DFT results

- β-silicon nitride (P63/m), pair made of a H interstitial defect and substitutional Ti on the Si site (H_{i}–Ti_{Si}), charge +1, atom: N with 1 H at 1.07 Å, 2 Si at 1.78 to 1.79 Å and 1 Ti at 2.00 Å, 1.1 Å from the defect: PBEsol ΔSCF on r2SCAN geometries (remark: such values missed their lab check) N 1s binding energy shift with respect to the corresponding site in the pristine bulk 1.48 eV, ΔE_B(N 1s) relative to the perfect-crystal N site average 1.20 eV
- α-cristobalite SiO2(101) with 4.9 single silanols per nm², N atom (in C6H19N3Sb; bonded to H, 2 C and Sb) of reacted Sb(NMe2)3 (turned into C6H19N3Sb (with H from the slab, on O)), coverage 0.61 per nm²: HSE06 ΔSCF on r2SCAN+rVV10 geometries (remark: not checked against measurements; other products may be lower; less sure, as electrons probably drifted into a level that the hole pulls down) core-level N 1s binding-energy shift (relative to N bonded to 2 C and Sb in gaseous Sb(NMe2)3) 2.53 eV